Simulation summary

formula & space group & case & functional & remark & net magnetic moment μ [μB per atom] \\
\hline
H2V2O5 & C2/m, no. 12 & - & DFT (LDA) & - & 0.22 \\
Cs2TlMnCl6 & Fm-3m & (110) surface, 11.2 Å film & DFT (LDA) & - & 0.40 \\
CeOBiS2 & P4/nmm & (101) surface, 7.8 Å film & DFT (PBEsol) & - & 0.12 \\
(100) KGdPdO3 surface & C2/m, no. 12 & 6.3 Å thick film & hybrid DFT (HSE06) & - & 1.17 \\
(100) Ba3IrO7 surface & P4/mbm, no. 127 & 3.9 Å thick film & DFT (PBEsol) & - & 0.09 \\
Ta2CrS5Se & Cm, no. 8 & - & HISS & - & 0.22 \\
(110) Mn2Ta2O7 surface & C2/m, no. 12 & 10.5 Å thick film & DFT (PBEsol) & not the ground state & 0.91 \\
MnRhPtAl & F-43m & - & DFT (r2SCAN) & - & 1.24 \\
TlCrO2Cl2 & Pmm2, no. 25 & nanosheet, 2 ML & DFT (r2SCAN) & - & 0.50 \\
IrCo2Pt & P4/nmm & (100) surface, 3.7 Å film & DFT (PBEsol) & - & 1.13 \\
Hf4Mn2FeCo5 & C2/m, no. 12 & - & DFT (PBEsol) & - & 0.48 \\
(110) MnFe2F8 surface & I-42m, no. 121 & 10.0 Å thick film & DFT (PBEsol) & not the ground state & 1.24 \\
Cs2NiCl5 & I4mm, no. 107 & - & hybrid DFT (HSE06) & - & 0.12 \\
cobalt pyrophosphate & P2_1/c, no. 14 & - & MS-PBEl & not the ground state & 0.55 \\
KMnSb & P4/nmm & (100) surface, 4.5 Å film & DFT (PBEsol) & not the ground state & 1.30 \\
(010) MoGaO3 surface & C2/c, no. 15 & 9.1 Å thick film & DFT (r2SCAN) & not the ground state; doubtful: the cell's symmetry or starting geometry may have kept it from a lower structure & 0.20 \\
MnTi2S4 & C2/m & - & DFT (r2SCAN) & doubtful & 0.43 \\
(111) A15 chromium surface & - & 4.2 Å thick film & DFT (r2SCAN) & doubtful & 1.31 \\
(010) PtNi3 surface & C2/m, no. 12 & 7.8 Å thick film & hybrid DFT (HSE06) & doubtful: the cells may be in different spin or electronic states, so their differences needn't come from the stated change & 0.79 \\
rubidium hexafluororuthenate(V) & R-3m, no. 166 & - & r²SCAN+D3(BJ)-ATM & - & 0.38 \\
FePd2Ni5 & I4/mmm & (100) surface, 9.1 Å film & DFT (r2SCAN) & - & 0.97 \\
CoPd3 & I4/mmm & (100) surface, 7.6 Å film & DFT (PBEsol) & - & 0.80 \\
CuSO4 & P21/m & - & PBEsol+D3 & not the ground state & 0.17 \\
(100) Na2Fe2OSe2 surface & I4/mmm, no. 139 & 10.0 Å thick film & DFT (PBEsol) & - & 1.12 \\